Formula & Space group & Case & Method & Remark & Result \\
\hline
SnSiO$_{4}$ & No. 65 & Bi atom occupying a Sn lattice site, substitution level 1/4 & PBE+D3(BJ) & doubtful & net spin magnetisation per cell 0.253 μ_B; largest atomic spin magnetic moment 0.055 μ_B \\
In$_{4}$SiGe$_{3}$O$_{14}$ & No. 166 & - & PBE+D3(BJ) & doubtful & harmonic mean of the directional hole effective masses 4.849 m_0 \\
MnTiSe3 & R3m & sheet, 2 layers & DFT (LDA) & not the ground state & average DOS within approximately ±0.2 eV of the Fermi level 0.628 states/eV per atom; spin polarization around the Fermi energy 48.52 %; largest atomic spin magnetic moment 4.265 μ_B \\
Pb$_{2}$HfTiO$_{6}$ & No. 25 & - & DFT-PBE & - & formation energy per atom -2.4 eV atom⁻¹ \\
InGaAl2N4 & P-42m & neutral In vacancy, 32-atom cell, from the pure elements & DFT-r2SCAN & - & energy of formation 5.8 eV \\
ZrSiC$_{2}$(11$\bar{2}$0) surface & No. 156 & 8.2 Å thick layer & DFT-r2SCAN & doubtful: the cells may differ in a second way, such as a distortion that only some of them made, so their differences needn't come from the stated change & EA 3.0 eV \\
C & - & B substituting for C in a sheet, 1 in 54 & r2SCAN+D3(BJ) & doubtful & workfunction 4.7 eV \\
InGa$_{2}$Al$_{2}$As$_{5}$(010) surface & No. 8 & 4.1 Å thick layer & DFT (LDA) & - & ionisation energy 5.4 eV \\
D022-TiGa$_{3}$(100) surface & - & 7.5 Å thick layer & RPBE & doubtful: it includes the strain energy of another functional's geometry & surface energy 1.2 J m-2 \\
Na2S & Pnma & (001) surface, 12.5 Å film & HSE06@PBE & - & ionisation energy 4.7 eV \\
Ni$_{3}$Ga$_{4}$(001) surface & No. 12 & 4.6 Å thick layer & PET-OMat-S (machine-learned potential) & - & surface energy 1.1 J m-2 \\
NbMoN2 & Pmm2 & - & DFT (LDA) & - & average DOS within approximately ±0.4 eV of the Fermi level 0.382 states/eV per atom \\
Cd$_{2}$ZnSTe$_{2}$(010) surface & No. 8 & 8.8 Å thick layer & DFT-PBE & - & mean nearest-neighbour distance 2.510 angstrom; distance between the top and bottom atomic planes of the slab 7.330 angstrom; smallest interatomic separation 2.277 angstrom \\
Ge$_{2}$BiSb$_{3}$Te$_{2}$Se$_{6}$ & No. 8 & - & DFT-HSE06 & doubtful: the step to a band edge, which was taken from another method's bands, may not hold here & calculated bandgap energy 0.4 eV \\
SrCaScVO$_{6}$ & No. 82 & - & DFT-PBEsol & - & formation energy per atom -3.1 eV atom⁻¹ \\
Ta$_{3}$TiC$_{4}$ & No. 12 & S atom occupying a C lattice site (next to 5 Ta and 1 Ti), 6.25% S doping & DFT-PBEsol & - & average DOS within approximately ±0.4 eV of the Fermi level 0.315 states/eV per atom \\
MgCd2PAs & P3m1 & (11-20) surface, 6.3 Å film & HSE06@PBE & - & EA 4.7 eV \\
Zr$_{3}$SnC$_{4}$ & No. 215 & - & DFT-PBEsol & - & mean atomic volume 16 Å³ per atom \\
SnPtS$_{2}$Se$_{2}$ & No. 12 & - & vdW-DF2 & - & mean atomic volume 25 Å³ per atom \\
Ta$_{2}$NbWAl$_{12}$ & No. 47 & neutral Ta-site vacancy, 32-atom supercell & DFT-PBE & doubtful: the average over energy may be far from the value at the Fermi level itself, and can even change the other way & average DOS within approximately ±0.4 eV of the Fermi level 0.282 states/eV per atom \\
Zn$_{2}$SSe & No. 115 & - & HSE06@PBE & - & calculated largest energy gap near the Fermi level 2.493 eV; calculated energy gap between occupied and unoccupied states 2.493 eV \\
InBiTaSbO8 & Cm & - & DFT-PBEsol & - & avg. distance from Bi to its 6 NNs 2.385 angstrom; avg. distance from In to its 6 NNs 2.299 angstrom \\
WRuO$_{4}$ & No. 65 & - & DFT-PBEsol & - & formation energy per atom -1.6 eV atom⁻¹ \\
MgZn2S3 & R3m & neutral S vacancy (next to 1 Mg and 3 Zn), 24-atom cell, from the pure elements & DFT-PBE & doubtful: it includes the strain energy of another functional's geometry & energy of formation 3.6 eV \\